First-principles data

At the HSE06 on r²SCAN geometries level, an O atom (bonded to 1 In and 2 Ga; 2.69 Å from the defect) at an O vacancy (charge +2; the missing O was bonded to 2 Ga and 1 Zn; nearest metals Ga at 1.7 Å, Zn at 1.9 Å, Ga at 1.9 Å, Zn at 3.3 Å and In at 3.3 Å) in amorphous oxide with a metal composition of In:Ga:Zn = 1:1:2 (remark: such values missed their lab check; a learned potential made the glass; the structure isn't a minimum in HSE06; includes a lasting rearrangement of the glass) shows a ¹⁷O QCC (C_Q) of 6.40 MHz. According to LAK on r²SCAN geometries, an O atom (bonded to 4 In; 3.50 Å from the defect) at interstitial H (charge -1; as H on metal; nearest metals Ga at 1.8 Å, In at 2.0 Å, Zn at 2.4 Å, In at 2.5 Å and Ga at 2.8 Å) in amorphous oxide with a metal composition of In:Ga:Zn = 3:2:1 (remark: such values missed their lab check; a learned potential made the glass; usually not the lowest form at this charge; includes a lasting rearrangement of the glass) has a ¹⁷O QCC (C_Q) of 2.62 MHz. According to HSE06 on r²SCAN geometries, an O atom (bonded to 2 In and 1 Ga; to 2 In, 1 Ga and 1 Zn without the defect; 2.52 Å from the defect) at an O vacancy holding one H (charge -1; as H on metal; the missing O was bonded to 2 Ga and 1 Zn; nearest metals In at 2.0 Å, In at 2.1 Å, In at 2.4 Å, Ga at 2.8 Å and Ga at 3.5 Å) in amorphous InGaZnO4 (remark: such values missed their lab check; a learned potential made the glass; it may ionize in a larger cell; metals trap two of the electrons, and in HSE06 such forms are almost never as stable as charge +1) has a ¹⁷O QCC (C_Q) of 5.72 MHz. At the HSE06 on r²SCAN geometries level, an O atom (bonded to 2 In and 1 Ga at 1.83 to 2.16 Å) (the lower in coupling of 2 such) in amorphous oxide with a metal composition of In:Ga:Zn = 2:1:1 (pristine, quenched model 5) (remark: such values missed their lab check; a learned potential made the glass) shows a ¹⁷O QCC (C_Q) of 5.31 MHz. According to HSE06 on r²SCAN geometries, an O atom (bonded to 3 In at 2.06 to 2.17 Å) in amorphous oxide with a metal composition of In:Ga:Zn = 5:1:3 (pristine, quenched model 1) (remark: such values missed their lab check; a learned potential made the glass; the sign means little, as η is near 1) has a ¹⁷O QCC (C_Q) of 3.68 MHz. According to r2SCAN meta-GGA, an O atom (bonded to 2 In, 1 Ga and 1 Zn; 2.23 Å from the defect) at an O vacancy holding two H (charge +2; as one H on metal and a hydroxyl; the missing O was bonded to 2 In and 2 Ga; nearest metals Ga at 1.8 Å, Ga at 2.2 Å, In at 2.4 Å, In at 2.5 Å and Zn at 3.5 Å) in amorphous oxide with a metal composition of In:Ga:Zn = 4:2:3 (remark: such values missed their lab check; a learned potential made the glass; the sign means little, as η is near 1) has a ¹⁷O QCC (C_Q) of -3.00 MHz and an asymmetry parameter of the nuclear quadrupole interaction of 0.99. According to r2SCAN meta-GGA, an O atom (bonded to 1 In, 1 Ga and 2 Zn; 2.72 Å from the defect) at an O vacancy holding one H (charge +1; as H on metal; the missing O was bonded to 2 In, 1 Ga and 1 Zn; nearest metals Zn at 2.0 Å, In at 2.1 Å, Ga at 2.3 Å, In at 2.5 Å and Zn at 3.2 Å) in amorphous oxide with a metal composition of In:Ga:Zn = 3:1:2 (remark: such values missed their lab check; a learned potential made the glass) has a ¹⁷O QCC (C_Q) of 3.16 MHz and an asymmetry parameter of the nuclear quadrupole interaction of 0.25. According to r2SCAN meta-GGA, an O atom (bonded to 2 In and 1 Zn; 2.69 Å from the defect) at an O vacancy holding one H (charge +1; as H on metal; the missing O was bonded to 2 In and 1 Zn; nearest metals Zn at 1.9 Å, In at 1.9 Å, In at 2.1 Å, Zn at 3.4 Å and Zn at 3.5 Å) in non-crystalline In-Zn oxide of metal composition In:Zn = 1:1 (remark: such values missed their lab check; a learned potential made the glass) has a ¹⁷O QCC (C_Q) of 4.38 MHz and an asymmetry parameter of the nuclear quadrupole interaction of 0.69.